With hybrid DFT (HSE06), we obtain for monoclinic BeAg₂SnTe₂Se₂ in C2, no. 5 a formation energy of -0.38 eV per atom.